When Ru3PrB2 (P6/mmm) is calculated with PBEsol, the density of states within about 0.2 eV of the Fermi energy is 1.156 states/eV per atom, the spin polarisation of the electronic states near the Fermi level is 48.90 % and the largest single-site spin moment (m_max) is 1.609 μ_B.
When an isolated sheet of HfTeSe2 is calculated with LDA, the density of states within about 0.2 eV of the Fermi energy is 0.117 states/eV per atom.
When Ru2LaKO6 (I-42m) (-1.5% biaxial strain in the (001) plane) is calculated with PBEsol, the total magnetic moment per atom is 0.30 Bohr magnetons per atom.
When ordered Ga0.5Al0.5P0.25As0.75 (P-4m2) (-1% biaxial strain in the (001) plane) is calculated with HSE06@PBE, the computed bandgap is 1.81 eV.
We ran WC on NbW2HfC4 (Pmm2) and found that its E_form is -0.18 eV per atom.
We ran PBEsol on GaV6Ge (Pm-3) and found that its a-axis lattice constant is 4.730 angstrom, its volumetric mass density is 7.030 g/cm3, its average distance from each atom to its closest neighbor is 2.414 angstrom, its distance from gallium to the closest atom in its first coordination shell is 2.650 angstrom and its distance from gallium to the furthest atom in its first coordination sphere is 2.650 angstrom.
When ordered Hf0.5Zr0.5N (P4/mmm) (+0.8% biaxial strain in the (001) plane) is calculated with PBEsol, the a-axis lattice constant is 3.227 angstrom, the lattice parameter c is 4.507 angstrom, the volumetric mass density is 10.54 g/cm3, the average distance from each atom to its closest neighbor is 2.253 angstrom, the distance from nitrogen to the closest atom in its first coordination shell is 2.253 angstrom and the distance from nitrogen to the furthest atom in its first coordination sphere is 2.282 angstrom.
When Ta6CN2 (P312) is calculated with BLYP, the frequency of the lowest Γ-point optical mode (negative values denote imaginary frequencies) is 111.1 1/cm.